Within DFT-LDA, the Pb_Sc defect in Y2Sc2GaN5 (R-3m) (1 of 6 replaced) (remark: doubtful: it includes the strain energy of another functional's geometry) is found to have a substitution energy of 6.7 eV.